1. slab of Si(111) whose top-layer atoms are each capped with one F, etch step (*Si)3SiF + NH3(g) → (*Si)3Si(NH2) + HF(g) (NH3 replacing F), simulation cell of 1.15 nm²: r2SCAN+rVV10 (remark: not checked against measurements) adsorption energy E_ads before reaction (negative = exothermic) -0.39 eV, net energy change from isolated reactants to isolated products 0.53 eV, ΔE_rxn from isolated reactants to adsorbed products (before desorption) 0.13 eV, E_des of the gaseous product 0.40 eV
2. a-SiO2 surface with OH coverage of 4.1 nm⁻², etch step (*O)3SiF + PF3(g) → (*O)2SiF2 + *OPF2 (PF3 breaking the Si-O back bond), cleavage of the 1.63 Å bond of the Si initially coordinated by F at 1.58 Å and O at 1.60, 1.61 and 1.63 Å, cell area 1.45 nm²: HSE06-D3(BJ)//r2SCAN+rVV10 (remark: not checked against measurements; one patch of a glass that a learned potential made; one site of one small amorphous model; the reference surface relaxed to a lower form; the surface is metastable, as it has a lower form) adsorption energy E_ads before reaction (negative = exothermic) -0.44 eV, energy of the product state with respect to the non-interacting reactants -1.30 eV